Simulation summary

FeSbTe (P21/c), (001) surface, 17.6 Å film; GGA-PBEsol; valence band maximum below the vacuum level: 4.67 eV
KGeF2Cl (P21/m), (010) surface, 11.7 Å film; GGA-PBEsol; valence band maximum below the vacuum level: 5.89 eV
ScSbSe₃, atomically thin sheet; HSE; valence band maximum below the vacuum level: 5.71 eV
Sr₃SSe₂(112̄0) slab (#164), 8.7 Å film; HSE; valence band maximum below the vacuum level: 4.75 eV
InGaAsSb (Cm), (010) surface, 4.3 Å film; DFT-LDA; valence band maximum below the vacuum level: 5.14 eV
Cd₄HgSTe₄(112̄0) slab (#160), 9.0 Å film; GGA-PBEsol; valence band maximum below the vacuum level: 5.29 eV
AsP, sheet; r²SCAN; valence band maximum below the vacuum level: 6.01 eV
Sc₂O₂ClBr, atomically thin sheet; GGA-PBEsol (remark: doubtful); valence band maximum below the vacuum level: 7.39 eV
Pt₄S₃Se₃Te₂ (#8), atomically thin sheet, 2 layers; HISS+SOC (remark: doubtful: this k-mesh is coarse for a metal); valence band maximum below the vacuum level: 5.55 eV
MgZnO₂(100) slab (#51), 14.8 Å film; r²SCAN; valence band maximum below the vacuum level: 5.32 eV
Sr2GeO4 (P21/m), (010) surface, 14.6 Å film; AM05; valence band maximum below the vacuum level: 5.39 eV
NaLiZnTe2 (P3m1), (11-20) surface, 8.8 Å film; r2SCAN+SOC; valence band maximum below the vacuum level: 5.05 eV
Al₂PAs(110) slab (#122), 9.8 Å film; r2SCAN+D3(BJ)-ATM; valence band maximum below the vacuum level: 5.79 eV
In₂TeS₄(100) slab (#87), 7.3 Å film; GGA-PBEsol; valence band maximum below the vacuum level: 5.90 eV
TlGaSe₂(100) slab (#140), 15.9 Å film; DFT-LDA; valence band maximum below the vacuum level: 5.95 eV
Pb₄Se₃Te(100) slab (#44), 12.4 Å film; DFT-LDA; valence band maximum below the vacuum level: 4.71 eV